DFT results

r²SCAN+D3(BJ) run on monoclinic Au₃Li₃H₄F₂ (Cm) (remark: doubtful: it includes the strain energy of another functional's geometry) finished: energy of mixing ΔE_mix (reference states: LiAuH₂ and LiAuF₂, both in space group R3̄m) = -55.94 meV/atom